Simulation summary

Q: What does r2SCAN meta-GGA give for CoZn in Pm-3m?
A: The theoretical density is 8.46 g/cm3, the E_coh per atom is 2.99 eV atom⁻¹ and the DOS at the Fermi level is 0.726 per eV per atom.

Q: What does GGA-PBE give for Na2PtSb2 in No. 63 (no spin)?
A: The theoretical density is 5.98 g/cm3, the E_coh per atom is 3.01 eV atom⁻¹ and the DOS at the Fermi level is 0.41 per eV per atom.

Q: What does GGA-PBE give for SrLaRh in No. 62?
A: The theoretical density is 6.05 g/cm3, the energy relative to the most stable decomposition products is 51 meV/atom, the E_coh per atom is 4.28 eV atom⁻¹ and the DOS at the Fermi level is 0.46 per eV per atom.

Q: What does r2SCAN+rVV10 give for ZnGa4TcTe8 in No. 81?
A: The theoretical density is 5.66 g/cm3, the energy relative to the most stable decomposition products is 158 meV/atom and the E_coh per atom is 3.14 eV atom⁻¹.